V$_6$IrGe [Pm$\bar{3}$, cubic], Al substituting for Ge, site fraction 1/4 by DFT-PBEsol => energy of substitution 0.7 eV
Cu$_3$Sn [P6$_3$/mmc, hexagonal], Ge substituting for Cu, site fraction 1/18 by DFT (LDA) (remark: doubtful: it includes the strain energy of another functional's geometry) => energy of substitution 1.0 eV
SrAgZn2In [C2], Pd substituting for Ag, 1 in 5 by r2SCAN+SOC (remark: doubtful: it includes the strain energy of another functional's geometry) => energy of substitution -0.8 eV
α-CuI$_2$O$_6$, N substituting for O (site 3 of 6), site fraction 1/24 by DFT-PBEsol (remark: doubtful) => energy of substitution 3.8 eV
ordered ZnS$_{0.625}$Se$_{0.375}$ [Pmm2, orthorhombic], As substituting for Se (site 2 of 2), site fraction 1/6 by DFT-r2SCAN => energy of substitution 2.2 eV
Ga$_5$AlP$_4$As$_2$ [Pm, monoclinic], Sb substituting for P (site 1 of 4), site fraction 1/8 by DFT (LDA) (remark: doubtful: it includes the strain energy of another functional's geometry) => energy of substitution 1.0 eV
Rh$_2$PtNi [P4/mmm, tetragonal], Co substituting for Ni, site fraction 1/8 by BEEF-vdW (remark: doubtful: it includes the strain energy of another functional's geometry) => energy of substitution -0.1 eV
Ti$_3$Ni$_4$ [R$\bar{3}$, rhombohedral], Lu substituting for Ti, site fraction 1/12 by r2SCAN+rVV10 (remark: doubtful: it includes the strain energy of another functional's geometry) => energy of substitution 0.3 eV